Compound	Space group	Theory	Estimated E_CBM − E_5d for Eu²⁺ [eV]
Sr3AlO4F	I4/mcm, No. 140	r2SCAN+U, at the ground state's structure	0.78